Simulation summary

According to r2SCAN, Cl on Se's site next to Ta on W's site in 2H-WSe2 [P63/mmc] (2H polytype, at the measured lattice, charge 0) (remark: such values missed their lab check, which had only other elements) has a ΔE_B(W 4f) relative to the perfect crystal (initial state, mean of 2 atoms 4.2 Å from the defect centre) of -0.11 eV, a ΔE_B(Se 3d) relative to the perfect crystal (initial state, mean of 2 atoms 4.2 Å from the defect centre) of 0.06 eV and a Se 3d binding energy shift relative to defect-free bulk in the initial-state approximation (single atom 4.8 Å from the defect centre) of 0.11 eV.